Computed values

Task: estimate the PBE result for the (100) surface of PtNiSi2 in Pmn21 (7.0 Å film).
Answer: average nearest-neighbor distance ⟨d_NN⟩ 2.321 angstrom, vertical distance between the film's topmost and bottommost nuclei 5.236 angstrom and smallest interatomic separation 2.245 angstrom

Q: What does PBEsol give for the (001) surface of rutile HfO2 in P42/mnm (8.0 Å film)?
A: The average nearest-neighbor distance ⟨d_NN⟩ is 1.994 angstrom, the vertical distance between the film's topmost and bottommost nuclei is 6.381 angstrom and the smallest interatomic separation is 1.942 angstrom.

Task: estimate the r²SCAN+D3(BJ) result for a sheet of InGa5Te6 in Cm (1 layer).
Answer: average nearest-neighbor distance ⟨d_NN⟩ 2.576 angstrom, thickness between the outermost atoms 5.562 angstrom, length of lattice vector a 4.119 angstrom and b-axis lattice constant 23.67 angstrom

Task: estimate the PBEsol result for the (100) surface of HfTiO4 in C2/m (15.0 Å film).
Answer: average nearest-neighbor distance ⟨d_NN⟩ 1.962 angstrom, vertical distance between the film's topmost and bottommost nuclei 13.85 angstrom and smallest interatomic separation 1.913 angstrom

Task: estimate the PBE+D3(BJ) result for a sheet of InGaSe₂ in P6₃mc (1L nanosheet).
Answer: average nearest-neighbor distance ⟨d_NN⟩ 2.573 angstrom, thickness between the outermost atoms 5.133 angstrom and length of lattice vector a 3.891 angstrom

Q: What does PBE give for the (001) Mg₂ZnO₃ surface in Immm (9.1-Å-thick slab)?
A: The average nearest-neighbor distance ⟨d_NN⟩ is 2.049 angstrom, the vertical distance between the film's topmost and bottommost nuclei is 7.557 angstrom and the smallest interatomic separation is 2.007 angstrom.

Task: estimate the PBEsol result for the (112̄0) TiMoC surface in P3m1 (6.0-Å-thick slab).
Answer: average nearest-neighbor distance ⟨d_NN⟩ 2.037 angstrom, vertical distance between the film's topmost and bottommost nuclei 4.494 angstrom and smallest interatomic separation 1.968 angstrom

Q: What does PBE+D3(BJ) give for a sheet of SnPt₂Se₆ in C2/m (2 monolayers)?
A: The average nearest-neighbor distance ⟨d_NN⟩ is 2.540 angstrom, the thickness between the outermost atoms is 8.406 angstrom and the mean interlayer spacing ⟨d⟩ is 5.377 angstrom.

Q: What does PBE give for the (11-20) surface of InGaNAs in P3m1 (7.6 Å film)?
A: The average nearest-neighbor distance ⟨d_NN⟩ is 2.097 angstrom, the vertical distance between the film's topmost and bottommost nuclei is 6.846 angstrom and the smallest interatomic separation is 1.857 angstrom.

Task: estimate the PBEsol result for the (001) face of yttrium niobate (YNbO₄) in P2₁ (5.3-Å-thick slab).
Answer: average nearest-neighbor distance ⟨d_NN⟩ 2.012 angstrom, vertical distance between the film's topmost and bottommost nuclei 4.285 angstrom and smallest interatomic separation 1.939 angstrom

Q: What does PBE give for the (001) ScHf₄N₅ surface in I4/m (9.0-Å-thick slab)?
A: The average nearest-neighbor distance ⟨d_NN⟩ is 2.172 angstrom, the vertical distance between the film's topmost and bottommost nuclei is 6.945 angstrom and the smallest interatomic separation is 2.071 angstrom.

Q: What does PBEsol give for the (112̄0) Ga₄AlP₂As₃ surface in R3m (7.9-Å-thick slab)?
A: The average nearest-neighbor distance ⟨d_NN⟩ is 2.377 angstrom, the vertical distance between the film's topmost and bottommost nuclei is 6.591 angstrom and the smallest interatomic separation is 2.324 angstrom.

Task: estimate the PBE result for the (112̄0) LiCrSSe surface in R3m (7.2-Å-thick slab).
Answer: average nearest-neighbor distance ⟨d_NN⟩ 2.370 angstrom, vertical distance between the film's topmost and bottommost nuclei 5.768 angstrom and smallest interatomic separation 2.281 angstrom

Q: What does PBE+D3(BJ) give for a sheet of TiSnSSe3 in Cm (2 layers)?
A: The average nearest-neighbor distance ⟨d_NN⟩ is 2.542 angstrom, the thickness between the outermost atoms is 9.198 angstrom and the mean interlayer spacing ⟨d⟩ is 5.990 angstrom.

Q: What does r²SCAN+D3(BJ) give for a sheet of 1T'-molybdenum ditelluride (2 monolayers)?
A: The average nearest-neighbor distance ⟨d_NN⟩ is 2.733 angstrom, the thickness between the outermost atoms is 11.19 angstrom and the mean interlayer spacing ⟨d⟩ is 7.093 angstrom.

Q: What does PBEsol give for the (112̄0) hexagonal zinc sulfide surface (11.3-Å-thick slab)?
A: The average nearest-neighbor distance ⟨d_NN⟩ is 2.279 angstrom, the vertical distance between the film's topmost and bottommost nuclei is 9.731 angstrom and the smallest interatomic separation is 2.235 angstrom.

Task: estimate the PBE result for the (111) surface of Cu in Fm-3m (4.2 Å film).
Answer: average nearest-neighbor distance ⟨d_NN⟩ 2.571 angstrom, vertical distance between the film's topmost and bottommost nuclei 2.098 angstrom and smallest interatomic separation 2.571 angstrom

Q: What does PBE give for the (010) TiTa₃NbC₅ surface in Imm2 (6.7-Å-thick slab)?
A: The average nearest-neighbor distance ⟨d_NN⟩ is 2.156 angstrom, the vertical distance between the film's topmost and bottommost nuclei is 4.652 angstrom and the smallest interatomic separation is 2.077 angstrom.

Task: estimate the PBEsol result for the (11-20) surface of WC-type MoN in P-6m2 (4.3 Å film).
Answer: average nearest-neighbor distance ⟨d_NN⟩ 2.073 angstrom, vertical distance between the film's topmost and bottommost nuclei 2.682 angstrom and smallest interatomic separation 2.045 angstrom

Task: estimate the PBEsol result for the (11-20) surface of CoSe in P63/mmc (7.1 Å film).
Answer: average nearest-neighbor distance ⟨d_NN⟩ 2.302 angstrom, vertical distance between the film's topmost and bottommost nuclei 7.108 angstrom and smallest interatomic separation 2.302 angstrom

Q: What does PBE give for the (010) HfZrWN₃ surface in Imm2 (4.5-Å-thick slab)?
A: The average nearest-neighbor distance ⟨d_NN⟩ is 2.168 angstrom, the vertical distance between the film's topmost and bottommost nuclei is 2.847 angstrom and the smallest interatomic separation is 2.077 angstrom.

Q: What does PBE give for the (110) B2 AlRu surface in Pm3̄m (6.4-Å-thick slab)?
A: The average nearest-neighbor distance ⟨d_NN⟩ is 2.580 angstrom, the vertical distance between the film's topmost and bottommost nuclei is 4.204 angstrom and the smallest interatomic separation is 2.577 angstrom.

Task: estimate the PBE result for the (010) NbV surface in Cmmm (18.6-Å-thick slab).
Answer: average nearest-neighbor distance ⟨d_NN⟩ 2.659 angstrom, vertical distance between the film's topmost and bottommost nuclei 16.27 angstrom and smallest interatomic separation 2.623 angstrom

Task: estimate the PBEsol result for the (010) alpha-zirconium monosilicide surface (3.8-Å-thick slab).
Answer: average nearest-neighbor distance ⟨d_NN⟩ 2.549 angstrom, vertical distance between the film's topmost and bottommost nuclei 2.056 angstrom and smallest interatomic separation 2.392 angstrom